LuPb2 (space group Cmcm, #63), treated as non-magnetic
functional: r2SCAN
formation energy: -0.35 eV per atom

AgFeCrF7 (space group Cmc21, #36)
functional: r²SCAN+rVV10
net magnetic moment μ: 0.00 μB/atom